Crystal & Space group & Case & Functional & Result \\
\hline
tetragonal barium silver tin phosphide (Ba₂Ag₄Sn₃P) & P4̄m2 & - & PBEsol & average volume per atom 24.7 Å³ per atom \\
tetragonal lanthanum nickel oxide (LaNiO₂) & P4/mmm & +0.8% axial strain in the [001] direction & PBEsol & D(E) averaged from about 0.2 eV below to about 0.2 eV above EF 0.316 states/eV per atom; average Fermi velocity 4.876 10⁵ m/s; spin polarisation near the Fermi level -9.36 %; largest local spin magnetic moment μ_spin 0.127 μ_B \\